Calculated properties

formula  space group  system  theory  mean density of states in a window of roughly ±0.2 eV centred on E_F [states/eV per atom]
V7Rh (100)  I4/mmm  6.3 Å slab  PBEsol  1.330
La2Sc2Sb2P (100)  I4/mmm  7.2 Å slab  PBEsol  1.225
CaPtAl2 (11-20)  R3m  8.6 Å slab  r²SCAN+SOC  0.443
TiAg4  I4/m  (100) surface, 16.1 Å film  PBEsol  0.671